Simulation summary

When InBi [P4/mmm, No. 123] (under 4 GPa) is calculated with PBEsol (remark: doubtful), the mean carrier speed at the Fermi energy is 9.202 10⁵ m/s.
When ordered Hf0.75Zr0.25Fe [P4/mmm, No. 123] is calculated with PBEsol, the DOS near EF (about ±0.4 eV) is 0.616 states/eV per atom.
We ran PBEsol+DMFT on C6H8Cl6Cu2N4 [P-1, No. 2] (under biaxial strain of -2.4% in the (001) plane) (remark: not the ground state) and found that its largest long-lived d-shell local moment in the paramagnetic state is 0.049 μ_B, its largest instantaneous d-shell magnetic moment is 0.311 μ_B and its m*/m_band is 1.010.
We ran PBEsol on In8Ge3 [C2/m, No. 12] (under biaxial strain of +1.2% in the (001) plane) (remark: doubtful) and found that its DOS near EF (about ±0.4 eV) is 0.445 states/eV per atom and its E(ε) − E(0) is 1.509 meV/atom.